Computed values

We ran r2SCAN on the titanium tantalum niobium silicide Ti2TaNbSi8 in Pm and found that its shortest distance from Si to its first shell of neighbours is 2.392 Å and its longest distance from Si to its first shell of neighbours is 2.892 Å.
We ran r2SCAN on GeSiO4 in P21 and found that its shortest distance from Si to its first shell of neighbours is 1.602 Å and its longest distance from Si to its first shell of neighbours is 1.625 Å.
We ran PBE on ZnSiO3 (zinc metasilicate) in C2/m and found that its shortest distance from Si to its first shell of neighbours is 1.665 Å and its longest distance from Si to its first shell of neighbours is 1.970 Å.
When Ge3SiO8 in C2 is calculated with PBE, the shortest distance from Si to its first shell of neighbours is 1.635 Å and the longest distance from Si to its first shell of neighbours is 1.637 Å.